Simulation summary

crystal  space group  system  functional  remark  result
YAu2SnAl  P4/nmm, No. 129  -  DFT (r2SCAN)  doubtful: two programs disagree under PBEsol  refractive index at 193 nm 1.059
antiperovskite Sr3GeO  Pnma, No. 62  under an applied pressure of 4 GPa  hybrid DFT (HSE06)  -  refractive index at 193 nm 1.319; extinction coefficient at 193 nm 1.361